Simulation summary

crystal  case  theory  remark  core-level Ir 4f7/2 binding energy (from the Fermi level, calibrated to one measured line) [eV]  core-level Ir 4f7/2 binding-energy shift (relative to the substrate's own line) [eV]
Ir(111)-(2×2) with 0.25 ML of O in fcc sites  surface Ir atom (bonded to 9 Ir, and to N of the adsorbate; 1.1 Å below the adsorbate-free surface's top heavy atom) beside intact adsorbed trisilylamine, adsorbed at a surface density of 0.98 × 10¹⁴ per cm²  PBEsol ΔSCF on r2SCAN+rVV10 geometries  its lab check passed, but had no case like this; at best metastable, as a reacted form is lower  60.36  -0.44